Simulation summary

BiSbAs<sub>2</sub>O<sub>10</sub> (space group P-1, No. 2) (-2% biaxial strain in the (100) plane) was studied in WC (remark: doubtful), where its hole mass (harmonic mean over directions) equals 3.405 m_e.

Within LDA, ordered Zr<sub>0.5</sub>Ti<sub>0.5</sub>O<sub>2</sub> (space group Pmn2<sub>1</sub>, No. 31) (remark: doubtful) is found to have a hole mass (harmonic mean over directions) of 4.359 m_e.